1. Ru(0001) fully covered with fcc-site H, O atom (bonded to O, and to Ru of the surface; one of 2 alike) of intact adsorbed O3, adsorbed at a surface density of 0.99 × 10¹⁴ per cm²: r2SCAN+rVV10 (remark: at best metastable, as a reacted form is lower; a bond of the surface opens) d_O-O 1.42 angstrom, distance from adsorbate O to the bonded surface Ru atom 2.02 angstrom, height relative to the topmost heavy atom of the surface before adsorption 2.0 angstrom
2. a free-standing (010) film of 6 cation layers cut from polar orthorhombic (Pca21) HfO2, polar axis c, with 3 H2O taken up on each face per 26 Å² cell: HSE06 on r2SCAN+rVV10 geometries (remark: not checked against measurements) energy with respect to the bulk monoclinic (P21/c) phase and isolated H2O at 0 K -21.0 meV per cation, parent bulk phase energy with the monoclinic (P21/c) bulk set to zero 72.4 meV per cation
3. defect complex of Mg_In and H near the interface of amorphous HfO2 on amorphous In2O3, a-In2O3 side of interface 1, d = 3.0 Å: TASK (remark: one site in one model; shallow levels aren't counted; its depth differs with its charge) stable charge state at the VBM of amorphous In2O3 2 e, stable defect charge for the Fermi level at the bottom of the conduction band of amorphous In2O3 0.00 e
4. Mo(110) with an adatom, reaction Mo(CO)3* + CO(g) → Mo(CO)4* at the added Mo atom (originally bonded to 4 Mo), 1.75 nm² cell: rev-vdW-DF2//r2SCAN+rVV10 (remark: not checked against measurements; a state may be metastable; a structure isn't fully relaxed) reaction energy ΔE for taking up the ligand -1.50 eV
5. zinc-blende InP in F-43m, B on P's site: DD-RSH-CAM (0/-) charge transition level above the VBM 0.40 eV, (0/-) charge transition level below the CBM 1.05 eV, (-/2-) charge transition level above the VBM 0.67 eV, (-/2-) charge transition level below the CBM 0.79 eV
6. free-standing 1T-HfS2 monolayer with Al at the Hf site: HSE06 (remark: depends on the cell's size; one charge is never the lowest in HSE06 (negative U); such values missed their lab check) (+/0) charge transition level above the VBM 0.61 eV, (+/0) charge transition level below the CBM 1.57 eV, (+1/0) charge transition level relative to the vacuum level -6.45 eV, (0/-) charge transition level above the VBM 0.28 eV, (0/-) charge transition level below the CBM 1.90 eV, (0/-1) charge transition level relative to the vacuum level -6.78 eV
7. amorphous In-Ga oxide (In:Ga = 3:1), O atom (bonded to 3 In and 1 Ga at 1.95 to 2.30 Å), defect-free, quenched sample 4: r²SCAN (remark: such values missed their lab check; a learned potential made the glass) C_Q (e²qQ/h) of ¹⁷O -2.19 MHz, quadrupolar asymmetry 0.86
8. unimolecular decomposition of TiCl4(g) to TiCl3(g) and Cl(g): r2SCAN-D4//ωB97X-D3(BJ) (remark: not checked against measurements) bond dissociation energy (BDE) at 0 K 4.15 eV
9. dissociation of adsorbed CO2 into CO* and O* on Al-terminated Al3Ta(110): rev-vdW-DF2 (remark: the saddle has no imaginary mode on a rigid slab) O–C distance in the transition state, breaking bond 1.52 angstrom, q_ads(TS), net Bader charge -1.90 e, ZPE(TS) − ZPE(reactant state) -0.04 eV
10. individual Cs atom on a free-standing 1H-MoS2 membrane with a defect cut from its upper face by removing one Mo and three S atoms bonded to it, as-landed position, atom supplied from below: r2SCAN+rVV10 (remark: this method missed its lab check) Δz from the sheet mid-plane (positive upward) -3.66 angstrom
11. β-gallium sesquioxide, P_O center, charge 0, spin 1/2, on the O site with 3 Ga at a mean 1.91 Å, about Cs symmetry, nucleus: Ga with 5 O at 1.95 to 2.18 Å and 1 P at 2.27 Å, 2.27 Å from the atom with the most spin, mean of 2 alike: DD-PBE0 on HSE06 geometries (remark: this charge is never the stable one; the isotropic part lacks core polarization) A_iso(⁶⁹Ga) 29.7 MHz, b(⁶⁹Ga) (axial hf term, A∥ = a + 2b) 5.72 MHz
12. Br + In system (two neutral atoms in free space), vs. E_cm, classical scattering on the repulsive part of V(r), lowest state found: scalar-relativistic LDA (remark: not checked against measurements) σ_m at 100 eV 4.77 Å², σ_m at 300 eV 3.05 Å², σ_m at 1000 eV 1.72 Å², σ_m at 3000 eV 0.898 Å²
13. the reaction cyclo[CCCCHCH]* → CCHCHCC* on Al-terminated RuAl(100): RPBE//rev-vdW-DF2 forward activation barrier from the adsorbed reactant 1.66 eV
14. dissociation of adsorbed N2H4 into adsorbed NH2NH and H on the Ir(111) surface precovered with 1.9 MeCp ligands per nm², A = 1.61 nm²: RPBE//rev-vdW-DF2 (remark: any barrier to entering the layer is left out) transition-state energy referenced to the vapor-phase reactant 0.53 eV
15. gaseous InH2(NEtMe), name: (ethylmethylamido)dihydridoindium: ωB97M-V//ωB97X-D3(BJ) N 2p character of the orbital vacated on vertical ionization 71 %, H 1s character of the orbital vacated on vertical ionization 18 %, In 5p character of the orbital vacated on vertical ionization 7 %, root-mean-square orbital radius r_rms of the electron removed by vertical ionization 1.5 angstrom
16. SrMg2Pd in #63, after r2SCAN structural relaxation, unit cell with a < c < b: r2SCAN with spin–orbit coupling ⟨v_F⟩ 6.45 ×10⁵ m/s